Task: estimate the r2SCAN+rVV10//rev-vdW-DF2 result for dissociation of adsorbed cyclo[CCHCHCHCH] into cyclo[CCCHCHCH]* and H* on Al/Ir-terminated IrAl(110) (remark: not checked against measurements).
Answer: ΔE of reaction with adsorbates at infinite separation -0.44 eV

Task: estimate the r²SCAN result for a two-Si-backed N dangling-bond trap near Si3N4 on polar-face Al0.25Ga0.75N (3.3 Å into the amorphous Si3N4 from interface 2, the N face, (000-1), of Al0.25Ga0.75N against Si3N4, total charge +1, reaction: N-H + H on an anion → bare N + H2) (remark: one path at one site in one model; the end differs between HSE06 and r2SCAN; a lower spin state wasn't relaxed; only H's modes are counted; not checked against measurements).
Answer: zero-point energy correction to the forward activation energy, with hydrogen -0.341 eV, ΔZPE of the forward barrier for D -0.241 eV, ΔE_ZPE,rev (H) -0.126 eV, change in reverse barrier height due to zero-point energy, D case -0.089 eV, ZPE(final state) − ZPE(initial state), H isotope -0.215 eV and ZPE(final state) − ZPE(initial state), D isotope -0.152 eV

Task: estimate the DD-RSH-CAM result for the Mo interstitial (Mo(i)) in rhombohedral lead zirconate titanate 50/50 (Pb2ZrTiO6) [R3m] (remark: a lower state may be missing; less sure for a partly filled d or f shell; an unsure finite-size correction; this method missed its lab check).
Answer: (+4/+6) thermodynamic transition level above the valence band edge 1.58 eV and (+4/+6) thermodynamic transition level below the conduction band edge 2.80 eV

Task: estimate the r2SCAN+rVV10 result for a wurtzite GaN(0001) capacitor with B-terminated TiB2(0001) electrodes under short-circuit boundary conditions (8 cation planes thick, AlB2-type TiB2 strained to fit the film, abrupt single-domain model, at the interface that the polarization points away from) (remark: not checked against measurements; the electrode is strained by up to 5.2%).
Answer: interface distance d from the film's terminal cations to the electrode's first atomic layer 2.47 Å, buckling of the first electrode layer 0.46 Å, net Bader charge on the half of the electrode adjacent to the interface 6.11 e/nm², average atoms-in-molecules (AIM) charge q(N) of the film's outermost nitrogen -1.74 e and signed distance from the film's outermost cation plane to its outermost nitrogen atom (outward positive) 0.66 Å

Q: What does r2SCAN-D4//ωB97X-D3(BJ) give for the gas-phase dissociative electron attachment e⁻ + Hnacnac → CH3NHC(CH2)CHC(CH3)NCH3⁻ + H (parent molecule: N,N'-dimethyl-2,4-pentanediimine (enamine)) (remark: not checked against measurements)?
A: The reaction threshold energy from thermochemistry at 0 K is 2.35 eV.

Q: What does r2SCAN+rVV10 give for AlN (wurtzite), In content 8.33% and Y content 8.33% of cation sites (zero external stress, random alloy modelled by one Al40In4Y4N48 SQS, no domain walls)?
A: The e33 (clamped-ion) is -0.51 C/m2, the internal-strain term of e33 is 2.07 C/m2 and the C33 at fixed internal atomic coordinates is 427 GPa.

Q: What does rev-vdW-DF2 give for one Sr atom on free-standing pristine monolayer 1H-NbS2 (where it lands)?
A: The Bader charge of Sr is 1.51 e, the m_Hirshfeld(Sr) is 0.00 μB, the net spin moment is 0 μB and the nearest-neighbour Sr–S distance is 2.72 Å.

Q: What does r²SCAN give for an O self-interstitial (O(i)) in alpha-aluminium oxide (ground-state configuration in each charge state) (remark: not checked against measurements)?
A: The (−2/0) thermodynamic transition level above the valence band edge is 3.42 eV, the ∂(ε(0/-2) − E_VBM)/∂P is 12 meV/GPa and the rate of change with pressure of EC − ET for the (0/-2) level is 37 meV/GPa.

Task: estimate the r²SCAN result for a complex of an As-on-Ga antisite defect and an O atom occupying an As lattice site (AsGa–OAs) in zincblende gallium(III) arsenide [F-43m] (charge -1, Cs symmetry, local vibrational mode: the highest of 2, an asymmetric Ga-O-Ga stretch) (remark: may depend on the cell's size and k-points).
Answer: harmonic wavenumber shift Δν on substituting ¹⁸O for ¹⁶O at the defect's oxygen site -32.1 cm-1

Task: estimate the rev-vdW-DF2//r2SCAN+rVV10 result for the reaction Si-H* + MoOCl4 → Si-(MoOCl4·H)* on α-cristobalite SiO2(101) with a surface Si-H density of 4.9 nm⁻² (A = 1.63 nm² per cell) (remark: not checked against measurements).
Answer: reaction energy to the adsorbed products, relative to the separated reactants -0.37 eV

Q: What does r2SCAN on r2SCAN+rVV10 geometries give for a Mo atom (in MoO2; bonded to 2 O, and to 2 O of the surface) of the adsorbed product of the step O-H* + O-MoO2Cl* → (O)2MoO2* + HCl (earlier: MoO2Cl2 binds at O-H and loses Cl as HCl) on amorphous InGaZnO4 with 6.9 OH per nm² (coverage 0.86 per nm²) (remark: one small patch, and a learned potential made the glass; the surface is metastable, as it has a lower form; the product may have lower forms)?
A: The initial-state Bader charge of Mo (no core hole) is 2.65 e.

Task: estimate the CCSD(T)//ωB97X-D3(BJ) result for the gas-phase EI fragmentation MoO2(OH) + e⁻ → [MoO(OH)]⁺ + O + 2e⁻ (remark: not checked against measurements; some of this molecule's thresholds have a large triples correction).
Answer: reaction threshold energy from thermochemistry at 0 K 14.38 eV

Q: What does ωB97M-V//ωB97X-D3(BJ) give for the gas-phase dissociative electron attachment e⁻ + HfCl(OMe)3 → Hf(OMe)3 + Cl⁻ (remark: not checked against measurements)?
A: The reaction threshold energy from thermochemistry at 0 K is 1.86 eV.

Task: estimate the PBE0-D3(BJ)/SMD//B3LYP-D4 result for the aqueous cleavage of the Si-N bond of Si(NH2)2-NH in the ring Si(NH2)2NH(SiH2NH)2 (a cluster model of silicon nitride) by HF2⁻ (3 further explicit waters, etchant at 1 mol/L, associative path) (remark: this method missed its lab check; in ωB97M-V/SMD it lies below a neighboring minimum, so is no barrier from that side).
Answer: free energy of the hydrogen-transfer transition state TS2 with respect to the isolated reactants at 25 °C 35.5 kJ mol⁻¹ and Gibbs free energy change at 25 °C from the isolated reactants to the third transition state (transfer of hydrogen) 37.3 kJ mol⁻¹

Task: estimate the transition-state theory on rev-vdW-DF2//r2SCAN+rVV10 result for HfCl4 adsorbed on a full inhibitor layer of (dimethylamino)trimethylsilane (bound by SiMe3(NMe2) → SiC5H14N* + ½ H2; 2.0 per nm²), less one molecule per cell, on bare W(110) surface (supercell area 1.48 nm², p_gas = 10 Pa) (remark: not checked against measurements; with estimated vibrations).
Answer: log10 of the equilibrium fractional coverage by the intact molecule at 250 °C, ignoring reactions 0.0

Q: What does rev-vdW-DF2 give for SiClN(CH3)2(ads) → SiN(CH3)2(ads) + Cl(ads) on tetragonal MoSi2(110) (Mo/Si termination) (remark: not checked against measurements)?
A: The ΔE of reaction with adsorbates at infinite separation is -0.07 eV.